First-principles data

Calculations on Ge DB with Ge_2O backbonding near the GeO2/Ge(001) interface (0.9 Å into the Ge from interface 1, total charge 0, reaction: Ge-F + H2O → Ge-OH + HF) with r2SCAN+rVV10 (remark: one path at one site in one model; not checked against measurements) yield a forward barrier of 0.80 eV, a reverse barrier of 0.73 eV and a reaction energy (final less initial state) of 0.06 eV.
With r2SCAN+rVV10//rev-vdW-DF2, we obtain for *H2O → *OH + *H on PF3*-precovered Ir(111), 2.9 PF3* nm⁻² (1.03 nm² of surface per periodic cell) (remark: the same calculation in rev-vdW-DF2 missed its lab check on clean surfaces' barriers) an activation barrier from the adsorbed reactant of 0.85 eV, a reverse activation barrier from the separately adsorbed products of 0.67 eV and an energy of the transition state less that on the clean surface, both relative to the gas of 0.00 eV.
With PBEsol on HSE06 geometries, we obtain for a pair made of Zn on a lattice site and S on a lattice site in elemental silicon (charge +1, spin 1/2, about Cs symmetry, nucleus: Si with 4 Si at 2.35 to 2.36 Å, 3.81 Å from the atom with the most spin, mean of 2 alike, the lower in isotropic coupling's size of 2 such) (remark: probably depends on the cell's size; the isotropic part lacks core polarization) an isotropic ²⁹Si hyperfine coupling a of -3.19 MHz and an axial ²⁹Si hyperfine coupling b (A∥ = a + 2b) of -1.93 MHz.
With rev-vdW-DF2, we obtain for the B adatom on the mixed Si/Ti-terminated TiSi(210) surface (axes b < c < a, 1.0 B atoms/nm², most stable site) a vibrational frequency of B in the fixed host (lowest of three modes) of 442 cm⁻¹, a vibrational frequency of B in the fixed host (middle of three modes) of 523 cm⁻¹ and a vibrational frequency of B in the fixed host (highest of three modes) of 559 cm⁻¹.
With HSE06 hybrid DFT, we obtain for a pair made of a Ca substitutional on Al and a Be substitutional on Al in aluminium nitride (charge -1, spin 1/2, about C1 symmetry, nucleus: Al with 4 N at 1.88 to 1.90 Å, 4.35 Å from the atom with the most spin) (remark: the isotropic part lacks core polarization) an isotropic ²⁷Al hyperfine coupling a of 10.4 MHz and an axial ²⁷Al hyperfine coupling b (A∥ = a + 2b) of 2.91 MHz.
With ωB97M-V/SMD//B3LYP-D4, we obtain for the aqueous cleavage of the Ga-O bond of Ga(OH)2(H2O)-OZn(OH)(H2O)2 (a cluster model of an oxide of In, Ga, Zn or Sn, such as IGZO or ITO) by HF with H3O⁺ (3 more waters included explicitly, 1 mol dm⁻³ etchant with its components already associated, metal first takes up the new ligand) (remark: this method missed its lab check; the change with temperature is unreliable; the metal has fewer neighbors than in many solids, so may react far more easily than its film; the metal may hold too few waters; ωB97M-V's barriers on metals are below measured ones; forms with a further bridge, which can be much lower, were left out) a Gibbs energy barrier at 80 °C (largest rise from the reactants or any minimum reached first) of 55.4 kJ/mol and a log10 of the Eyring rate per bond in s⁻¹ (80 °C, 1 mol/L of preassociated etchant) of 4.7.
With RPBE ΔSCF on r2SCAN+rVV10 geometries, we obtain for an O atom (bonded to C and Si; one of 2 alike) of intact adsorbed Si(OEt)4 on clean C54-TiSi2(001) (surface coverage 0.64 nm⁻²) (remark: not checked against measurements; the thin slab distorts; the surface is metastable, as it has a lower form) a core-level O 1s binding-energy shift (relative to O bonded to C and Si in gaseous Si(OEt)4, after adding the adsorbate-free surface's work function) of -1.80 eV.
Calculations on the P21/c monoclinic phase of Hf0.5Zr0.5O2 with Ga dopants at 12.5% of cation sites and charge-neutralizing O vacancies at 3.12% of sites (lattice-matched to the polar phase's (111) plane under +2% biaxial strain, own minimum-energy orientation, cation disorder from a single Hf14Zr14Ga4O62 SQS) with DFT (PBEsol) (remark: not checked against measurements; the polar phase is strongly distorted) yield an energy relative to the polar Pca21 film of -4.6 meV per formula unit.
With r2SCAN+rVV10//rev-vdW-DF2, we obtain for CH3CHCH2 on Al/Rh-terminated RhAl(110) with 5.9 preadsorbed Al(CH3) per nm² (1.01 nm² of surface per periodic cell) (remark: the same calculation in rev-vdW-DF2 missed its lab check on clean surfaces; it binds differently on the clean surface) a change in adsorption energy from the clean surface (positive if weaker) of 0.98 eV.
Calculations on the gas-phase proton-transfer reaction Nb(OH)2Cl3 + H2O → Nb(OH)3Cl2 + HCl with ωB97X-D3(BJ) yield a reaction entropy at 298 K and 1 bar of 6.1 J/(mol K) and a zero-point contribution to the reaction enthalpy of -6.8 kJ/mol.
Calculations on Ag on Zn's site next to Sn on Zn's site in wurtzite ZnO (P63mc) (charge +2, spin 1/2, about C1 symmetry, nucleus: Sn with 5 O at 1.96 to 2.15 Å, part of the defect, 3.24 Å from the atom with the most spin) with PBEsol on HSE06 geometries yield a net spin on the atom (in its Voronoi cell) of -0.001 electrons.
Calculations on a Ge dangling bond with mixed back-bonding (two Si, one Ge) near SiO2-covered relaxed Si0.75Ge0.25(001) (0.9 Å into the Si0.75Ge0.25 from interface 1, total charge 0, reaction: Ge• + HCl → Ge-Cl + H) with HISS (remark: one path at one site in one model; the released atom ends up bonded, not free; an end point may not be fully relaxed; more than one step, with one saddle converged; the path dips below its end; the products have a lower arrangement; not checked against measurements) yield a reverse barrier of 0.70 eV.